[band alignment in G0W0 (on r2SCAN's bands)] K2HgO2 (I4/mmm, No. 139), (1 1 0) face: ionisation energy by G0W0 = 5.68 eV, electron affinity by G0W0 at the most stable face = 1.42 eV